According to r2SCAN meta-GGA, the (Nb_Hf + Si_Hf) complex in monoclinic hafnium oxide (P2_1/c) (in its lowest form at each charge) (remark: not checked against measurements) has a transition level above valence band (+1/0) of 3.43 eV, a pressure coefficient of the transition level's height above the valence band (+1/0) of 27 meV/GPa and a pressure coefficient of the transition level's depth below the conduction band (+1/0) of -22 meV/GPa. At the r2SCAN meta-GGA level, an O atom (bonded to 2 In and 2 Zn; 3.73 Å from the defect) at an O vacancy (charge +2; the missing O was bonded to 1 In and 3 Zn; nearest metals Zn at 2.3 Å, In at 2.4 Å, Zn at 2.8 Å, Zn at 2.9 Å and Zn at 3.0 Å) in indium zinc oxide (amorphous, 1 In per 2 Zn) (remark: not checked against measurements; a learned potential made the glass; without the cell's charged background, about 0.2 eV higher per unit of positive charge; with the core hole its sign may differ) shows an initial-state O 1s binding-energy shift (relative to its element's mean in the defect-free film) of -0.08 eV and an initial-state O 1s binding-energy shift (relative to the same atom without the defect) of 0.13 eV. At the r2SCAN meta-GGA level, the (B_Ga + Mn_Ga) complex in wurtzite gallium nitride (P6_3mc) (charge -1, C1 symmetry, local vibrational mode: the 5th highest of 7, in a phonon gap) shows a share of the mode's kinetic energy (on the defect's B) of 0.21, a share of the mode's kinetic energy (on an N 1.58 Å from the defect's B) of 0.21, a share of the mode's kinetic energy (on an N 1.69 Å from the defect's B) of 0.14, a share of the mode's kinetic energy (on an N 1.71 Å from the defect's B) of 0.12, a share of the mode's kinetic energy (on an N 1.66 Å from the defect's B) of 0.11 and an angle of the motion from the c axis (for the defect's B) of 73 degrees. At the HSE06 hybrid DFT level, a near-interfacial Ge DB with three back bonds to Si in a stack of SiO2 on strain-relaxed (001) Si0.75Ge0.25 (0.5 Å into the Si0.75Ge0.25 from interface 2, total charge +1, reaction: Ge-H + H in a bond of the channel → bare Ge + H2) (remark: one path at one site in one model; may include a change elsewhere in the stack; the reactants have a lower arrangement; this method missed its lab check) shows an energy of the initial state relative to the neutral dangling bond alone, H2 in the gas and a hole at the valence edge of Si0.75Ge0.25 of -0.46 eV. At the r2SCAN meta-GGA level, an O atom (of a hydroxyl; neighbours Ga at 1.86 Å (which has 4 O), Zn at 1.97 Å (4 O); H at 1.018 Å; 1.02 Å from the defect) at interstitial H (charge +1; as a hydroxyl; nearest metals Ga at 2.2 Å, Zn at 2.3 Å, Zn at 2.3 Å, Zn at 2.7 Å and Zn at 2.8 Å) in amorphous In-Ga-Zn oxide (In:Ga:Zn = 1:3:6) (remark: not checked against measurements; a learned potential made the glass; includes a lasting rearrangement of the glass; without the cell's charged background, about 0.2 eV higher per unit of positive charge; with the core hole its sign may differ) shows an initial-state O 1s binding-energy shift (relative to its element's mean in the defect-free film) of 0.52 eV and an initial-state O 1s binding-energy shift (relative to the same atom without the defect) of 1.07 eV. At the optB88-vdW//rev-vdW-DF2 level, Al(CH3)3F adsorbed on Al-terminated Al3Ta(110) precovered with 8.6 C per nm² (1.4 nm² cell) (remark: the same calculation in rev-vdW-DF2 missed its lab check on clean surfaces; the surface itself rearranges; the layer rearranges into a lower form than its reference; the layer has a lower arrangement that the search missed; may include a further rebuilding of the surface) shows a formation energy (against Al(s), CH4(g), HF(g) and H2(g)) of -2.19 eV. At the ωB97M-V/C-PCM//B3LYP-D4 level, the aqueous oxidation of the Si-As bond of SiH2(OH)-AsH2 (a cluster model of arsenic-doped silicon) by H2O2 with F⁻ (3 further explicit waters, etchant at 1 mol/L, its parts already together, an alternative to the lowest path found, multistep oxidation) (remark: this method missed its lab check) shows a Gibbs energy barrier at 25 °C (largest rise from the reactants or any minimum reached first) of 74.2 kJ/mol. At the DD-r²SCAN level, a Pd_Ga center in zinc-blende gallium arsenide (F-43m) (net spin 2 μB at charge +1 and 3 μB at charge 0) (remark: the spin is unsure; such values missed their lab check) shows a relaxation energy (charge +1, from the geometry of charge 0) of 0.06 eV, a Huang Rhys factor (charge +1, from the geometry of charge 0) of 3.8, an effective phonon energy (charge +1, along the +1/0 configuration coordinate) of 13 meV, a relaxation energy (charge 0, from the geometry of charge +1) of 0.07 eV, a Huang Rhys factor (charge 0, from the geometry of charge +1) of 4.1 and an effective phonon energy (charge 0, along the +1/0 configuration coordinate) of 14 meV. At the RPBE//r²SCAN+rVV10 level, the removal of one surface atom as TiF4(g) on initially clean TiO2-terminated tetragonal SrTiO3(001) slab with 7.4 HF per square nanometre adsorbed (1.21 nm² cell) (remark: not checked against measurements; a rebuilt layer, which a real surface needn't reach; an upper bound) shows a removal energy (at the easiest site found, with any ligands taken from the surface) of 2.87 eV. At the PBEsol ΔSCF on r²SCAN+rVV10 geometries level, a surface Ti atom (bonded to 5 O, and to O of the adsorbate; 1.3 Å below the adsorbate-free surface's top heavy atom) beside the adsorbed product of the step O-TiI3* + H2O → O-TiI2(OH)* + HI (earlier: TiI4 binds at O-H and loses I as HI) on hydroxylated anatase TiO2(001) at a terminal OH coverage of 4.7 nm⁻² (coverage 0.78 per nm²) (remark: its lab check passed, but had no case like this; the real surface's full reconstruction is left out; its calibration, in a metal, may not carry over; the product may have lower forms; less sure, as electrons probably drifted into a level that the hole pulls down; less sure for a transition metal in a compound) shows a core-level Ti 2p3/2 binding energy (from the vacuum level of the adsorbate-free surface, calibrated to one measured line) of 462.86 eV. According to DD-PBE0 on HSE06 geometries, the (Hf_Ga + Mg_Ga) complex in β-gallium oxide (charge +1, spin 1/2, on the Ga site with 6 O at a mean 2.00 Å and the Ga site with 6 O at a mean 2.00 Å, about C1 symmetry, nucleus: O with 2 Ga at 1.81 to 1.82 Å and 1 Mg at 1.98 Å, 2.89 Å from the atom with the most spin) has an isotropic ¹⁷O hyperfine coupling a of -4.68 MHz, an axial ¹⁷O hyperfine coupling b (A∥ = a + 2b) of -4.50 MHz, a quadrupole coupling eQVzz/h of ¹⁷O of 5.67 MHz and a net spin on the atom (in its Voronoi cell) of 0.024 electrons. According to DFT-LDA, polar o-Hf0.5Zr0.5O2 with 12.5% of the cations replaced by Ti (clamped to the polar phase's (111) plane at +2% biaxial strain, in its own lowest orientation, one quasi-random Hf14Zr14Ti4O64 cell) (remark: not checked against measurements) has an energy relative to the polar Pca21 film of 0.0 meV per formula unit.